BEEF-vdW on rev-vdW-DF2 geometries gives an ordered monolayer of the sulfonic acid C12H26O3S (R-SO3H → RSO3* + ½ H2, R = dodecyl) on bare (111)-oriented copper surface (remark: not checked against measurements; a small difference, which magnifies errors) a ΔE per added molecule (3.64 → 4.55 molecules/nm², ΔE < 0 favorable) of -2.1 eV and a ΔE per added molecule (4.55 → 5.21 molecules/nm², ΔE < 0 favorable) of 0.7 eV. optB88-vdW on rev-vdW-DF2 geometries gives an ordered monolayer of the aminosilane C10H17NSi (O-H* + R-SiMe2(NMe2) → O-SiMe2R* + HNMe2, R = phenyl) on hydroxylated α-Al2O3(0001), with 15.3 bridging OH per nm² (remark: not checked against measurements; a small difference, which magnifies errors; at one density or more, includes a rearrangement of the surface) a ΔE per added molecule (2.56 → 3.41 molecules/nm², ΔE < 0 favorable) of 3.9 eV. r²SCAN+rVV10 on rev-vdW-DF2 geometries gives an ordered monolayer of the thiol C8H18S (R-SH → RS* + H*, R = octyl, H* on a surface anion) on unmodified HfO2(-111) in the monoclinic phase (remark: not checked against measurements; a small difference, which magnifies errors; at one density or more, protons moved, so the layer isn't quite the equation's product) a ΔE per added molecule (2.29 → 4.58 molecules/nm², ΔE < 0 favorable) of -1.4 eV. optB88-vdW//r²SCAN+rVV10 gives an inhibitor layer of acetylacetone (enol) (bound by Hacac + OH* → C5H7O2* + H2O) on Cu2O(100) model of the Cu native oxide, with 5.6 bridging OH sites per nm² (1.43 nm² surface unit cell) (remark: r2SCAN+rVV10 missed its lab check on layers' densities and losses) a reaction energy per added molecule from 0 to 0.7 per nm² of -0.29 eV, a reaction energy per added molecule from 0.7 to 1.4 per nm² of -0.35 eV, a reaction energy per added molecule from 1.4 to 2.1 per nm² of -0.43 eV, a reaction energy per added molecule from 2.1 to 2.8 per nm² of -0.53 eV and a reaction energy per added molecule from 2.8 to 3.5 per nm² of 1.17 eV. optB88-vdW//r²SCAN+rVV10 predicts that an inhibitor layer of 2,2,6,6-tetramethyl-3,5-heptanedione (enol) (bound by Hthd + OH* → C11H19O2* + H2O) on amorphous SiO2 with 4.1 OH per nm² (1.45 nm² cell) (remark: r2SCAN+rVV10 missed its lab check on layers' densities and losses; one patch of a glass that a learned potential made; the slab has a lower form) has a reaction energy per added molecule from 0 to 0.7 per nm² of -0.48 eV. optB88-vdW//r²SCAN+rVV10 predicts that an inhibitor layer of hexafluoroacetylacetone (enol) (bound by Hhfac → C5HO2F6* + ½ H2) on Ru (0001), bare (1.57 nm² surface unit cell) (remark: r2SCAN+rVV10 missed its lab check on layers' densities and losses) has a reaction energy per added molecule from 0 to 0.6 per nm² of -2.07 eV, a reaction energy per added molecule from 0.6 to 1.3 per nm² of -2.17 eV, a reaction energy per added molecule from 1.3 to 1.9 per nm² of -1.94 eV, a reaction energy per added molecule from 1.9 to 2.5 per nm² of -1.12 eV and a reaction energy per added molecule from 2.5 to 3.2 per nm² of 0.69 eV. HSE06-D3(BJ)//r²SCAN+rVV10 predicts that an inhibitor layer of butanal (bound by butanal → C4H8O*, opening a bond of the surface) on non-crystalline Si3N4 with 4.3 surface NH2 and 4.3 surface NH per square nanometer (1.16 nm² surface unit cell) (remark: r2SCAN+rVV10 missed its lab check on layers' densities and losses; one more molecule would fit; one patch of a glass that a learned potential made; the slab has a lower form; this layer may not form) has a reaction energy per added molecule from 0 to 0.9 per nm² of -1.67 eV and a reaction energy per added molecule from 0.9 to 1.7 per nm² of -0.98 eV. optB88-vdW//r²SCAN+rVV10 predicts that an inhibitor layer of butanoic acid (bound by nPrCOOH → C4H7O* + O* + ½ H2) on Mo (110), bare (1.54 nm² surface unit cell) (remark: r2SCAN+rVV10 missed its lab check on layers' densities and losses; the first product reacted further) has a reaction energy per added molecule from 0 to 0.7 per nm² of -3.86 eV, a reaction energy per added molecule from 0.7 to 1.3 per nm² of -3.84 eV, a reaction energy per added molecule from 1.3 to 2 per nm² of -3.83 eV, a reaction energy per added molecule from 2 to 2.6 per nm² of -3.41 eV, a reaction energy per added molecule from 2.6 to 3.3 per nm² of -2.85 eV and a reaction energy per added molecule from 3.3 to 3.9 per nm² of -2.69 eV. r²SCAN+rVV10 predicts that an inhibitor layer of 1-octanethiol (bound by OctSH → C8H17S* + ½ H2) on W (110), bare (1.48 nm² surface unit cell) (remark: this method missed its lab check on layers' densities and losses) has a reaction energy per added molecule from 4 to 4.7 per nm² of -2.07 eV, a reaction energy per added molecule from 4.7 to 5.4 per nm² of -2.47 eV, a reaction energy per added molecule from 5.4 to 6.1 per nm² of -3.23 eV and a reaction energy per added molecule from 6.1 to 6.7 per nm² of 1.33 eV. optB88-vdW on rev-vdW-DF2 geometries gives an ordered monolayer of the phosphonic acid C8H19O3P (R-PO(OH)2 → RPO3H* + H*, R = octyl, H* on a surface anion) on bare rutile TiO2(110) (remark: not checked against measurements; sensitive to the slab's thickness; a small difference, which magnifies errors; at one density or more, not every molecule is bonded to the surface; at one density or more, protons moved, so the layer isn't quite the equation's product) a ΔE per added molecule (3.49 → 5.23 molecules/nm², ΔE < 0 favorable) of -1.9 eV. RPBE//r²SCAN+rVV10 predicts that an inhibitor layer of bis(dimethylamino)dimethylsilane (bound by SiMe2(NMe2)2 → SiC6H17N2* + ½ H2) on Pt (111), bare (1.67 nm² surface unit cell) (remark: r2SCAN+rVV10 missed its lab check on layers' densities and losses; another form might fill its gaps) has a reaction energy per added molecule from 0.6 to 1.2 per nm² of 1.82 eV and a reaction energy per added molecule from 1.2 to 1.8 per nm² of 2.07 eV. rev-vdW-DF2 predicts that an ordered monolayer of the amine C6H7N (R-NH2 → RNH2*, R = phenyl) on bare (0001)-oriented cobalt surface (remark: not checked against measurements; a small difference, which magnifies errors) has a ΔE per added molecule (3.17 → 3.81 molecules/nm², ΔE < 0 favorable) of -0.8 eV and a ΔE per added molecule (3.81 → 4.76 molecules/nm², ΔE < 0 favorable) of 0.4 eV.